DFT results

crystal, case, theory, remark, molecular adsorption energy (negative if bound) [eV]
bare molybdenum(110), "triethylaluminium adsorbed on a full inhibitor layer of butanethiol (bound by BuSH → C4H9S* + ½ H2; 5.9 per nm²), less one molecule per cell,, supercell area of 1.54 nm²", r2SCAN+rVV10, not checked against measurements, -0.53